Computed values

α-cristobalite SiO₂(101) terminated by 4.9 non-geminal single silanol groups per nm², reaction O-Si(nPr)(OMe)2* + H2O → O-Si(nPr)(OH)(OMe)* + MeOH (co-reactant's ligand exchange; following O-H* + Si(nPr)(OMe)3 → O-Si(nPr)(OMe)2* + MeOH; the grafted Si is bonded to one O of the surface), 1.63 nm² simulation cell / r2SCAN+rVV10 (remark: this method missed its lab check on barriers; a higher saddle may lie on the way) / Ea (relative to the adsorbed state): 1.30 eV / transition-state energy relative to the separated reactants: 0.55 eV / backward barrier from the adsorbed products: 1.06 eV
Si(100)-(2×1) surface with every surface dimer terminated by one H per atom, etch step (*Si)2(*SiH)SiF + HF(g) + NH3(g) → (*Si)(*SiH)SiF2 + *SiH + NH3(g) (HF breaking the Si-Si back bond, with NH3 as the proton's relay), in-plane supercell area: 1.18 nm2 / ωB97M-V//r2SCAN+rVV10 with a CCSD(T) cluster correction (remark: r2SCAN+rVV10 missed its lab check on barriers) / activation energy Ea, referenced to the adsorbed state: 0.98 eV / transition-state energy relative to the separated reactants: 0.10 eV / backward barrier from the adsorbed product state: 1.20 eV
clean Si(001)-2×1, reaction SiH2Cl2(g) → SiHCl2* + H* (dissociative adsorption; SiHCl2 goes to the Ge atom and H to the Si atom) at neighbouring atoms of two dimers in one row (bare Si and bare Ge), 2.36 nm² cell / r2SCAN+rVV10 (remark: this method missed its lab check on barriers; the path was followed in a higher electronic state) / Ea (relative to the adsorbed state): 0.37 eV / transition-state energy relative to the separated reactants: -0.08 eV / reverse barrier: 1.90 eV / Ea,overall (largest energy increase from any state to a later one): 0.37 eV
bare anatase TiO2(101), ligand transfer O* + Hacac → O-H* + acac*, which hands acac to a top Ti atom (originally bonded to 5 O), 1.55 nm² cell / ωB97M-V//r2SCAN+rVV10 (remark: not checked against measurements; a lower path may exist) / activation energy Ea, referenced to the adsorbed state: 0.52 eV / transition-state energy relative to the separated reactants: -0.84 eV / reverse barrier: 0.71 eV / Ea,overall (largest rise from any state to a later one): 0.52 eV
β-Si3N4(0001) with 6.0 NH2 and 6.0 NH per nm², etch step (*N)2(*NH)ZrF + HF(g) + H2O(g) → (*N)2ZrF2···*NH2 + H2O(g) (HF adding across the Zr-N back bond (to *NH), with H2O as the proton's relay; Zr in place of the reacting Si atom; the site also has a dative bond to *NH), 1.50 nm² cell / HSE06-D3(BJ)//r2SCAN+rVV10 (remark: r2SCAN+rVV10 missed its lab check on barriers) / forward barrier from the adsorbed state: 0.41 eV / transition-state energy relative to the separated reactants: -0.76 eV / backward barrier from the surface-bound products: 1.09 eV
adsorbate-free Cu(111), reaction F* + H* → HF (ligand's removal by adsorbed hydrogen; following HF → F* + H*), 0.88 nm² simulation cell / r2SCAN+rVV10 (remark: not checked against measurements) / activation energy: 1.32 eV / backward barrier from the adsorbed products: 0.78 eV
clean ruthenium (0001) surface, reaction PhPO3H2 → C6H6O3P* + H* (by C-H scission; PhPO3H2 = phenylphosphonic acid), 1.01 nm² periodic slab model / optB88-vdW//r2SCAN+rVV10 (remark: r2SCAN+rVV10 missed its lab check on barriers) / activation energy Ea referenced to the adsorbed state: 0.86 eV / transition-state energy relative to the separated reactants: -2.18 eV
(110) surface of tungsten carrying 0.9 O per nm² on the terrace, etch step *WO2 + *O → WO3(g) (the W is an adatom, and takes O from the terrace), in-plane supercell area: 1.13 nm2 / RPBE//r2SCAN+rVV10 (remark: not checked against measurements; a higher saddle may lie on the way) / activation energy: 1.24 eV / backward barrier from the adsorbed product state: 0.19 eV / effective barrier including desorption, defined as the largest rise from any state to a later state: 5.28 eV